[PBE0-D3(BJ)//ωB97X-D3(BJ)] gas-phase dissociation Hf(NMe2)2 → Hf(NMe2) + NMe2 (remark: not checked against measurements): 0 K bond dissociation energy = 3.81 eV